bilayer of GaSe-type Ga2SSe (S-Ga-Ga-Se from the bottom) on GaSe with its upper layer shifted 1/6 of the cell's long diagonal from AbbA AccA stacking, sites lettered from the bottom, anions in capitals, strained to a common lattice, AbbA BaaB is at 1/3 / r²SCAN+rVV10 (remark: not checked against measurements) / energy referenced to the AbbA BaaB stacking configuration 41.81 meV per unit cell / interlayer spacing d (between the facing atomic planes) 3.621 Å / electrostatic potential offset between vacuum plateaus (top minus bottom) 226.7 mV